First-principles data

HSE06 predicts that rhombohedral Na₃CrH₆ (R3̄, #148) has an electron effective mass of 0.70 electron masses.
r2SCAN predicts that rhombohedral Ca₃Sc₄O₉ (R3, #146) has an electron effective mass of 2.07 electron masses.